DFT results

gaseous Hf(OMe)4(OMe2), name: (dimethyl ether)tetramethoxohafnium | ωB97M-V//ωB97X-D3(BJ) (remark: not checked against measurements) | vertical ionization potential 9.29 eV | adiabatic ionization potential with rearrangement of the cation 8.03 eV
AlFI–F bond-breaking step AlF2I* → AlFI* + F* on Al-terminated D023-ZrAl3(110) | harmonic transition-state theory on optB88-vdW//rev-vdW-DF2 (remark: the same calculation in rev-vdW-DF2 missed its lab check on barriers) | log10 of the forward rate constant in s⁻¹ at 200 °C 7.8 | log10 of the forward rate constant in s⁻¹ at 300 °C 8.7 | log10 of the forward rate constant in s⁻¹ at 400 °C 9.4 | log10 of the reverse rate constant in s⁻¹ at 300 °C, per site at unit coverages 10.8 | log10 of the fraction of gas-phase collisions with the surface that lead to reaction at 300 °C 0.0
amorphous Ga-Zn mixed oxide with a molar Ga-to-Zn ratio of 5:1, O atom (bonded to 2 Ga and 2 Zn; 3.27 Å from the defect) at an O vacancy with one H 2.1 Å away (charge -1; as H on metal; the missing O was bonded to 3 Ga; the metals nearest to the vacant site are Ga at 1.5 Å, Ga at 1.7 Å, Ga at 2.5 Å, Ga at 3.5 Å and Zn at 3.5 Å) | DFT-r2SCAN (remark: such values missed their lab check; a learned potential made the glass; metals trap two of the electrons) | ¹⁷O quadrupole coupling constant (C_Q) -4.60 MHz | η_Q 0.15
hydroxylated monoclinic HfO2 (-111) with terminal OH, bridging OH and H2O densities of 2.3, 2.3 and 2.3 nm⁻² respectively, reaction O-H* + SiH3(NiPr2) → O-SiH3* + HNiPr2 (first ligand exchange), 1.31 nm² surface cell | rev-vdW-DF2//r2SCAN+rVV10 (remark: not checked against measurements) | adsorption energy before reaction (negative if bound) -0.58 eV | overall reaction energy, from separated reactants to separated products -0.06 eV | best-site reaction energy including product desorption, from separated reactants to separated products (best of the sites found) -0.86 eV
amorphous mixed oxide of indium, gallium and zinc in the atomic proportions 2:1:3, O atom (of a hydroxyl; neighbours Ga at 1.83 Å (which has 4 O), Zn at 2.11 Å (5 O), In at 2.47 Å (4 O); H at 1.015 Å; 1.02 Å from the defect) at interstitial H (charge -1; as a hydroxyl; nearest metals Ga at 2.3 Å, Zn at 2.6 Å, Ga at 2.6 Å, In at 2.8 Å and In at 2.8 Å) | DFT-r2SCAN (remark: such values missed their lab check; a learned potential made the glass; metals trap two of the electrons, and in HSE06 such forms are almost never as stable as charge +1; includes a lasting rearrangement of the glass) | ¹⁷O quadrupole coupling constant (C_Q) 4.24 MHz | η_Q 0.70
amorphous Ga-Zn mixed oxide with a molar Ga-to-Zn ratio of 2:1, O atom (bonded to 2 Ga and 1 Zn; 3.57 Å from the defect) at an O vacancy (charge +2; the missing O was bonded to 2 Ga and 1 Zn; nearest metals Ga at 1.9 Å, Ga at 2.2 Å, Zn at 2.5 Å, Ga at 3.4 Å and Ga at 3.5 Å) | LAK on r2SCAN geometries (remark: such values missed their lab check; a learned potential made the glass) | ¹⁷O quadrupole coupling constant (C_Q) 4.96 MHz
alpha-Al2O3 [R-3c], Ga on Al's site next to interstitial Cu, charge 0, spin 1/2, about C3 symmetry, nucleus: Al with 6 O at 1.85 to 2.00 Å, 2.79 Å from the atom with the most spin, mean of 3 alike | PBEsol on HSE06 geometries (remark: this charge is never the stable one; the isotropic part lacks core polarization) | a_iso(²⁷Al) 0.05 MHz | ²⁷Al dipolar hyperfine coupling b (A_∥ = a_iso + 2b) 0.42 MHz
H-terminated Si(111) (one H per surface Si atom), etch step (*Si)3SiH + NF2(g) → (*Si)3Si• + NHF2(g) (NF2• taking H), 1.15 nm² surface cell | r2SCAN+rVV10 | change in zero-point energy from the adsorbed reactant to the transition state -0.05 eV | transition-state ZPVE relative to that of the separated reactants -0.04 eV | zero-point vibrational energy (ZPVE) correction to the pre-reaction adsorption energy 0.02 eV | zero-point vibrational energy (ZPVE) correction to the reaction energy, with reactants and products at infinite separation 0.15 eV